Calculations on Cs2BiCl4F (P4/mmm) with r2SCAN+rVV10 yield a density of 3.83 g/cc and an atomisation energy per atom of 3.34 eV per atom.

Calculations on BaRu2Ge2 (I4/mmm) with DFT-PBE yield a density of 7.49 g/cc, a decomposition energy (negative if stable) of 20 meV atom⁻¹, an atomisation energy per atom of 5.01 eV per atom and a DOS at the Fermi level of 0.40 per eV per atom.

Calculations on Rh3Ir2Sn2P (I4mm) with DFT-r2SCAN yield a density of 10.84 g/cc, a decomposition energy (negative if stable) of 416 meV atom⁻¹, an atomisation energy per atom of 5.15 eV per atom and a DOS at the Fermi level of 0.71 per eV per atom.

Calculations on tetragonal zirconium trialuminide with DFT-r2SCAN yield a density of 4.15 g/cc, a decomposition energy (negative if stable) of -70 meV atom⁻¹, an atomisation energy per atom of 4.64 eV per atom and a DOS at the Fermi level of 0.24 per eV per atom. When it is measured, the density is 4.098 g/cm³ (X-ray density).

With r2SCAN+rVV10, we obtain for Au2ZrCl6 (I4/m) a density of 4.64 g/cc and an atomisation energy per atom of 3.60 eV per atom.

With DFT-r2SCAN, we obtain for SmRh3B2 (P6/mmm) a density of 10.01 g/cc, a decomposition energy (negative if stable) of 7 meV atom⁻¹ and a DOS at the Fermi level of 0.38 per eV per atom.

With r2SCAN+rVV10, we obtain for BaYb4Si5 (Cmcm) a density of 6.93 g/cc, a decomposition energy (negative if stable) of 29 meV atom⁻¹, an atomisation energy per atom of 4.22 eV per atom and a DOS at the Fermi level of 0.84 per eV per atom.

Calculations on hexagonal BaTh3Ir2 (P6/mmm) with r2SCAN+rVV10 yield a density of 10.79 g/cc, an atomisation energy per atom of 6.72 eV per atom and a DOS at the Fermi level of 0.862 per eV per atom.